DFT results

| Formula | Space group | System | Method | Remark | Valence band maximum below the vacuum level [eV] |
|---|---|---|---|---|---|
| ordered Mg0.25Zn0.75Te | - | thin (11-20)-oriented layer, about 11 Å thick | DFT-r2SCAN | - | 5.60 |
| tantalum molybdenum rhenium sulfide TaMoReS6 | Cm | 2D sheet, 2 layers | rev-vdW-DF2 | doubtful | 5.50 |
| Cs2SeCl6 (cesium hexachloroselenate(IV)) | Fm-3m | (110) surface plane, 3.6 Å film | DFT-r2SCAN | - | 6.89 |
| Pt2HfS3Se3 | Cm | 2D sheet, 1 layer | r2SCAN+rVV10 | doubtful | 5.78 |
| NaLaSe2 | R-3m | (11-20) surface, 13.0 Å film | DFT-PBEsol | - | 4.55 |
| Rb2ZrBr6 | - | (111) film, about 12 Å thick (on the ordered crystal's own axes) | DFT-r2SCAN | - | 6.61 |
| LiAgC2 | P-6m2 | (11-20) surface, 7.5 Å film | DFT-r2SCAN | - | 6.80 |
| Ca2LaBiO6 | R-3 | (11-20) surface, 6.0 Å film | SOGGA | - | 5.57 |
| Cd3SSeTe | Imm2 | (100) surface plane, 4.4 Å film | DFT-r2SCAN | - | 5.60 |
| HfBa2S2Se2 | I4/mmm | (100) surface plane, 7.4 Å film | DFT-HSE06 | - | 4.65 |
| BaCaPb | P4/nmm | (101) surface, 17.8 Å film | TASK | - | 3.54 |
| beryllium zinc sulfide BeZnS2 | Pna21 | (100) surface plane, 12.4 Å film | DFT-HSE06 | - | 6.86 |
| SrZnOTe | Cmc21 | (100) surface, 10.6 Å film | HISS | - | 5.51 |
| ordered CdS0.8Te0.2 | I-4m2 | (100) surface plane, 6.3 Å film | HSE12 | - | 5.82 |
| magnesium tin phosphide MgSnP | R-3m | (0001) surface plane, 9.1 Å film | DFT-HSE06 | - | 3.43 |
| HgRbF2Br | P21/m | (010) surface plane, 4.8 Å film | r2SCAN+D3(BJ)-ATM | - | 6.34 |